Q: What does DFT-HSE06 give for a thin (101̄0)-oriented layer of Au₃Rh₂Y₃ (≈12-Å-thick layer with the outermost Rh substituted by Pd, indices in the ordered crystal's lattice basis) (remark: doubtful)?
A: The average DOS within approximately ±0.2 eV of the Fermi level is 0.485 states/eV per atom.

Q: What does DFT-HSE06 give for Pt₂Ir(101̄0) surface in P3̄m1, no. 164 (film thickness 12.0 Å)?
A: The average DOS within approximately ±0.2 eV of the Fermi level is 0.925 states/eV per atom.